- AlSb (110) surface, otherwise clean, reaction H* → H(g) (desorption of a radical) at a surface Al atom, a neighbouring Sb bears nothing, 1.61 nm² cell: RPBE//r2SCAN+rVV10 (remark: not checked against measurements) reaction energy for desorption 1.77 eV
- amorphous InGaZnO_x (In/Ga/Zn molar ratio 5/1/3), metal atom (of those within 4 Å) whose 1s level changes most at an O vacancy (charge +2): LAK ΔSCF on r2SCAN geometries (remark: not checked against measurements; a learned potential made the glass; without the cell's charged background, about 0.2 eV higher per unit of positive charge; some sites aren't minima in HSE06; some sites include a lasting rearrangement of the glass) In 3d binding energy minus its mean value in the defect-free film (averaged over 13 In sites) 0.34 eV, In 3d CLS (min. of 13 In sites, site BE minus average In BE in the defect-free film) -0.08 eV, maximum ΔE_B(In 3d) over 13 In-occupied sites, referenced to the mean for In in the defect-free film 1.07 eV
- amorphous InGaZnO_x (In/Ga/Zn molar ratio 1/4/1), O atom (neighbours Ga at 1.80 Å (which has 4 O), Zn at 1.89 Å (4 O), Zn at 1.95 Å (3 O); 2.41 Å from the defect) at an O vacancy holding one H (charge +1; as H on metal; the missing O was bonded to 1 In, 1 Ga and 1 Zn; nearest metals Ga at 2.1 Å, Zn at 2.1 Å, In at 2.7 Å, Ga at 2.7 Å and Zn at 3.1 Å): r2SCAN ΔSCF (remark: not checked against measurements; a learned potential made the glass; without the cell's charged background, about 0.2 eV higher per unit of positive charge) O 1s BE shift vs. mean O BE of the defect-free film -0.44 eV
- I adsorbed on clean Rh(111), coverage 5.4 nm⁻², removal of one surface atom as RhI3(g), 0.75 nm² cell: r2SCAN+rVV10 (remark: not checked against measurements; an upper bound; r2SCAN+rVV10's magnetism here may be an artefact) ΔE_removal at the most favorable site found, with any ligands drawn from the surface 9.64 eV
- wurtzite gallium nitride [P6₃mc], Si substitutional on Ga next to interstitial N, charge +1, Cs symmetry, local vibrational mode: the 2nd highest of 11, shared by the defect's N and Si: HSE06 at r2SCAN's lattice harmonic vibrational frequency 896 cm^-1
- cubic gallium phosphide, O substitutional on P next to a Si substitutional on Ga, charge -1, spin 1/2, about C1 symmetry, nucleus: P with 4 Ga at 2.35 to 2.57 Å, 5.22 Å from the atom with the most spin: PBEsol on HSE06 geometries (remark: this charge is never the stable one; the isotropic part lacks core polarization; in a test radical the isotropic part was over 25% off the all-electron value) A_iso(³¹P) 248 MHz, axial hyperfine parameter b of phosphorus-31 (with A∥ = a + 2b) 7.92 MHz
- near-interface N_C in SiO₂/4H-SiC (polar faces), 6.4 Å into the 4H-SiC from interface 1, the Si face, (0001), of 4H-SiC against SiO2, at a site bonded to 4 Si, Fermi level at the VBM of 4H-SiC, against N2 molecules and graphite: HSE06 (remark: one site in one model; not checked against measurements) defect formation energy in charge state +1 -2.56 eV
- antipolar orthorhombic (Pbca) ZrO2 with Sc on 6.25% of the cation sites, compensating vacancies on 1.56% of the O sites and uncompensated vacancies on 3.12% of the O sites, stress-free, one quasi-random Zr30Sc2O61 cell: LDA (remark: not checked against measurements) shortest cell edge in the pseudocubic setting 4.985 Å, intermediate-length cell edge in the pseudocubic setting 5.018 Å, longest pseudocubic lattice parameter 5.197 Å
- uncovered (111) face of iridium, band of the C-H stretch of CH2 bonded to C and Ir (mixed with the antisymmetric C-H stretch of CH3 bonded to C; the higher in wavenumber of 2 such; one mode per cell) at the reacting site after the step ZnEt* → Zn* + Et* (earlier: ZnEt2 dissociates at its bond to Et), 1.0 nm² cell: r2SCAN+rVV10 (remark: not checked against measurements; noisy force constants; the product may have lower forms) surface-normal component of the infrared intensity per cell 0.2 km/mol
- reconstructed a-InGaZnO₄ surface with OH, further modified with 0.9 HF per nm², recoil ejection of F from the surface, kick along the outward normal to the F atom, which has 1 F-Ga bond to the surface and lies 0.22 Å below the highest atom, 1.16 nm² cell at 0 K: r2SCAN molecular dynamics (remark: not checked against measurements; the fragment may still share charge with the slab where its flight was stopped; a learned potential made the glass) residual outward E_k of escaped F (est., E_recoil = 5.699 eV) 0.00 eV
- amorphous In-Zn-O with In:Zn = 1:5, O atom (bonded to 4 Zn; 3.62 Å from the defect) at interstitial H (charge -1; as H on metal; nearest metals Zn at 1.7 Å, In at 1.9 Å, In at 2.8 Å, Zn at 2.8 Å and Zn at 2.9 Å): r2SCAN (remark: not checked against measurements; a learned potential made the glass; usually not the lowest form at this charge; without the cell's charged background, about 0.2 eV higher per unit of positive charge; with the core hole its sign may differ) ΔE_B(O 1s, initial state) with respect to the pristine-film O average 0.18 eV, initial-state O 1s core-level binding energy shift relative to the same atom in the defect-free structure 0.21 eV
- monoclinic (P21/c) Hf0.5Zr0.5O2 with Sc on 12.5% of the cation sites and Mo on 6.25% of the cation sites, stress-free, one quasi-random Hf13Zr13Sc4Mo2O64 cell: HSE06 mean static relative permittivity at constant strain 19.8, smallest principal static relative permittivity, strain-clamped 15.8, intermediate principal static dielectric constant at constant strain 20.4, greatest principal value of the static relative permittivity tensor at zero strain change 23.1
- Si diffusion along the Σ13 (431)[1̄11] STGB in bcc Mo: r2SCAN (remark: this method missed its lab check) substitutional silicon energy relative to the most stable silicon state there 0.00 eV, ΔE(Si_Mo–V_Mo) vs. the lowest-energy Si configuration there 1.52 eV, relative energy of the Si interstitial or interstitialcy, referenced to the most stable Si state there 0.99 eV
- beta-gallium(III) oxide [C2/m], C substitutional on O, charge -1, spin 1/2, on the O site with 3 Ga at a mean 1.87 Å, about Cs symmetry, nucleus: Ga with 1 C at 1.87 Å and 3 O at 1.87 to 1.91 Å, 1.87 Å from the atom with the most spin, mean of 2 alike: HSE06 C_Q(⁶⁹Ga) -46.2 MHz, nuclear quadrupole coupling asymmetry η 0.29, N↑ − N↓ in the atom's Voronoi cell 0.015 electrons, net s-electron spin within the atom's projector augmented-wave sphere -0.009 electrons, PAW-sphere p spin population of the atom -0.001 electrons, atomic d spin population ρ_d (PAW sphere) 0.015 electrons
- amorphous form of In₂O₃, In atom (with a share of the trapped electrons; neighbours O at 2.21, 2.23, 2.26, 2.26 and 2.53 Å; nearest metal In at 3.12 Å; 1.76 Å from the defect) at an O vacancy (charge 0; the missing O was bonded to 4 In; nearest metals In at 1.8 Å, In at 1.9 Å, In at 2.2 Å, In at 2.9 Å and In at 3.5 Å): r2SCAN (remark: not checked against measurements; a learned potential made the glass; it may ionize in a larger cell; with the core hole its sign may differ) ΔE_B(In 1s, initial state) with respect to the pristine-film In average 0.62 eV, initial-state In 1s core-level binding energy shift relative to the same atom in the defect-free structure 0.33 eV
- dissociation of adsorbed cyclo[C(CH₂CH₃)(SiH₃)CHCHCHCH] into adsorbed EtCp and adsorbed SiH₃ on Ni/Si-terminated NiSi(010), with axes b < a < c: harmonic transition-state theory on RPBE//rev-vdW-DF2 base-10 logarithm of the forward reaction rate constant in s⁻¹ at 200 °C 1.8, base-10 logarithm of the forward reaction rate constant in s⁻¹ at 300 °C 3.9, base-10 logarithm of the forward reaction rate constant in s⁻¹ at 400 °C 5.4, log10 of the reactive sticking probability at 300 °C -8.5